Computed values

1. LaAuO3 [Ama2]: SevenNet-l3i5 (machine-learned potential) shear modulus (Hill average) 39.85 GPa, Young's modulus (Hill average) 105.0 GPa, Poisson's ratio (Hill average) 0.317, longitudinal speed of sound in a polycrystal 4.261 km/s, transverse speed of sound in a polycrystal 2.204 km/s, elastic Debye temperature 294.4 K
2. In3NAs2 [I-4m2]: PET-MAD-S 1.6 (machine-learned potential) volume 23.4 Å³/atom
3. Ge3C [R-3m], ε_biax = +0.8% in the (0001) plane: r2SCAN meta-GGA volume 17.5 Å³/atom
4. KNa2LaI6 [R3], ε_biax = +1.5% in the (0001) plane: r2SCAN meta-GGA energy relative to the unstrained cell 1.106 meV/atom, mean in-plane stress, positive in tension 0.269 GPa
5. Si5Ge3 [P-43m]: DFT-LDA energy of formation 0.02 eV/atom
6. GeBi4Te7 [P-3m1], uniaxial [11-20] strain of -0.8%: evGW0@PBEsol theoretical smallest direct gap 0.797 eV; vs experiment: unstrained GeBi4Te7 (P-3m1): band gap = 0.21 eV (electrical resistivity)
7. 15R-SiC [R3m]: MGGAC theoretical band gap 2.73 eV; vs experiment: band gap = 2.9 eV (15R, indirect)
8. CdLu2SiO6 [R-3]: DFT (PBEsol) bulk modulus 144 GPa